Calculations on SnGe (Pmma) with SevenNet-l3i5 (machine-learned potential) yield an isotropic shear modulus μ (Hill approximation) of 14.28 GPa, a VRH-averaged elastic modulus E of 39.31 GPa, a Poisson's ratio (Voigt–Reuss–Hill average) of 0.376, a Vickers hardness (empirical model) of 2.157 GPa, a longitudinal sound speed in the polycrystalline material of 3.636 km/s and an isotropic aggregate VS of 1.621 km/s.
Calculations on Ba2OI2 (#65) with MACE-MPA-0+D3(BJ) (machine-learned potential) yield an isotropic shear modulus μ (Hill approximation) of 9.52 GPa and a VRH-averaged elastic modulus E of 24.46 GPa.
Calculations on In2GaSb3 (#156) with PET-OMAD-S (machine-learned potential) yield an isotropic shear modulus μ (Hill approximation) of 21.95 GPa, a VRH-averaged elastic modulus E of 56.33 GPa, a second-order elastic constant C11 of 75.53 GPa, a second-order elastic constant C12 of 27.82 GPa, a second-order elastic constant C13 of 24.88 GPa and a second-order elastic constant C33 of 83.83 GPa.
Calculations on C (Fd-3m) with rVV10 yield an isotropic shear modulus μ (Hill approximation) of 510.7 GPa, a VRH-averaged elastic modulus E of 1094 GPa, a second-order elastic constant C11 of 1039 GPa, a second-order elastic constant C12 of 118.0 GPa and a second-order elastic constant C44 of 547.2 GPa. As measured, it has a shear modulus of 534.3 GPa (diamond, Brillouin scattering), a Young's modulus of 1100 GPa (diamond), a C11 of 1077 GPa (diamond, single crystal, 298 K), a C12 of 125.2 GPa (cubic, 298 K) and a C44 of 576 GPa (diamond, single crystal, 298 K, adiabatic).
With SevenNet-l3i5 (machine-learned potential), we obtain for LuAlTa2O8 (#3) an isotropic shear modulus μ (Hill approximation) of 66.40 GPa, a VRH-averaged elastic modulus E of 177.8 GPa, a Poisson's ratio (Voigt–Reuss–Hill average) of 0.339, a longitudinal sound speed in the polycrystalline material of 5.732 km/s, an isotropic aggregate VS of 2.830 km/s and an elastic-constant Debye temperature TD of 418.5 K.
With LDA, we obtain for RuGe (#221) an isotropic shear modulus μ (Hill approximation) of 86.04 GPa, a VRH-averaged elastic modulus E of 231.6 GPa, a second-order elastic constant C11 of 456.6 GPa, a second-order elastic constant C12 of 147.4 GPa, a second-order elastic constant C44 of 56.86 GPa and a Poisson's ratio (Voigt–Reuss–Hill average) of 0.346.
Calculations on SbFeNi2O6 (#146) with PET-OMat-S (machine-learned potential) yield an isotropic shear modulus μ (Hill approximation) of 78.34 GPa, a VRH-averaged elastic modulus E of 202.6 GPa, a second-order elastic constant C11 of 293.4 GPa, a second-order elastic constant C12 of 130.3 GPa, a second-order elastic constant C13 of 101.8 GPa and a second-order elastic constant C33 of 231.9 GPa.
Calculations on LiRhAl2 (#225) (fixed LiRhGa2 cell) with PET-OMAD-S (machine-learned potential) yield an isotropic shear modulus μ (Hill approximation) of 55.18 GPa, a VRH-averaged elastic modulus E of 142.6 GPa, a second-order elastic constant C11 of 146.0 GPa, a second-order elastic constant C12 of 98.78 GPa, a second-order elastic constant C44 of 96.28 GPa and a Poisson's ratio (Voigt–Reuss–Hill average) of 0.292.
Calculations on In2PAs (P-4m2) with PET-MAD-S 1.6 (machine-learned potential) yield an isotropic shear modulus μ (Hill approximation) of 26.87 GPa, a VRH-averaged elastic modulus E of 70.16 GPa, a second-order elastic constant C11 of 102.4 GPa, a second-order elastic constant C12 of 29.18 GPa, a second-order elastic constant C13 of 49.09 GPa and a second-order elastic constant C33 of 81.99 GPa.
With PET-OMat-S (machine-learned potential), we obtain for RuNi2Si6 (#164) an isotropic shear modulus μ (Hill approximation) of 31.65 GPa, a VRH-averaged elastic modulus E of 88.79 GPa, a second-order elastic constant C11 of 188.3 GPa, a second-order elastic constant C12 of 130.8 GPa, a second-order elastic constant C13 of 125.7 GPa and a second-order elastic constant C33 of 233.3 GPa.
Calculations on Mg4SSeTe2 (#123) with SevenNet-l3i5 (machine-learned potential) yield an isotropic shear modulus μ (Hill approximation) of 27.52 GPa, a VRH-averaged elastic modulus E of 69.91 GPa, a second-order elastic constant C11 of 99.57 GPa, a second-order elastic constant C12 of 36.22 GPa, a second-order elastic constant C13 of 33.17 GPa and a second-order elastic constant C33 of 63.72 GPa.
Calculations on CdPbO3 (#155) with SevenNet-l3i5 (machine-learned potential) yield an isotropic shear modulus μ (Hill approximation) of 36.50 GPa, a VRH-averaged elastic modulus E of 98.85 GPa, a second-order elastic constant C11 of 181.5 GPa, a second-order elastic constant C12 of 110.3 GPa, a second-order elastic constant C13 of 77.99 GPa and a second-order elastic constant C33 of 141.1 GPa.
With Tersoff (force field), we obtain for ordered Si0.5Ge0.5 (#187) an isotropic shear modulus μ (Hill approximation) of 55.51 GPa, a VRH-averaged elastic modulus E of 137.1 GPa, a second-order elastic constant C11 of 165.4 GPa, a second-order elastic constant C12 of 53.51 GPa, a second-order elastic constant C13 of 40.44 GPa and a second-order elastic constant C33 of 175.9 GPa.
With PET-OMat-S (machine-learned potential), we obtain for Hg5S4Se (I-4m2) an isotropic shear modulus μ (Hill approximation) of 16.56 GPa, a VRH-averaged elastic modulus E of 44.46 GPa, a second-order elastic constant C11 of 75.27 GPa, a second-order elastic constant C12 of 24.63 GPa, a second-order elastic constant C13 of 41.21 GPa and a second-order elastic constant C33 of 58.70 GPa.
Calculations on PbSnS2 (#123) with PW91 (remark: doubtful) yield an isotropic shear modulus μ (Hill approximation) of 31.32 GPa, a VRH-averaged elastic modulus E of 79.14 GPa, a second-order elastic constant C11 of 95.16 GPa, a second-order elastic constant C12 of 54.57 GPa, a second-order elastic constant C13 of 17.10 GPa and a second-order elastic constant C33 of 134.2 GPa.
Calculations on ordered AlAs0.75Sb0.25 (#25) with PBE yield an isotropic shear modulus μ (Hill approximation) of 37.44 GPa, a VRH-averaged elastic modulus E of 93.28 GPa, a Poisson's ratio (Voigt–Reuss–Hill average) of 0.246, a Vickers hardness (empirical model) of 5.654 GPa and a longitudinal sound speed in the polycrystalline material of 5.446 km/s.